Computed values

According to HSE06 + SOC, electrons in the conduction band of ZnAl₂Se₄ in #82 has a Seebeck coefficient at 300 K (doping 1e+18 per cm³) of -298 μV/K, a Seebeck coefficient at 300 K (doping 1e+19 per cm³) of -125 μV/K and a Seebeck coefficient at 300 K (doping 1e+20 per cm³) of -36 μV/K.

According to r²SCAN + SOC, positive charge carriers (holes) in calcite (CaCO₃) has a Seebeck coefficient at 300 K (doping 1e+18 per cm³) of 760 μV/K, a Seebeck coefficient at 300 K (doping 1e+19 per cm³) of 562 μV/K, a Seebeck coefficient at 300 K (doping 1e+20 per cm³) of 365 μV/K and a Seebeck coefficient at 300 K (doping 1e+21 per cm³) of 176 μV/K.

According to HSE06 + SOC, positive charge carriers (holes) in SrAgScS₃ in #11 has a Seebeck coefficient at 300 K (doping 1e+18 per cm³) of 511 μV/K, a Seebeck coefficient at 300 K (doping 1e+19 per cm³) of 316 μV/K, a Seebeck coefficient at 300 K (doping 1e+20 per cm³) of 142 μV/K and a Seebeck coefficient at 300 K (doping 1e+21 per cm³) of 26 μV/K.

At the HSE06 + SOC level, positive charge carriers (holes) in Li₂MgPb in #225 shows a Seebeck coefficient at 300 K (doping 1e+18 per cm³) of 2 μV/K, a Seebeck coefficient at 300 K (doping 1e+19 per cm³) of 2 μV/K, a Seebeck coefficient at 300 K (doping 1e+20 per cm³) of 2 μV/K and a Seebeck coefficient at 300 K (doping 1e+21 per cm³) of 2 μV/K.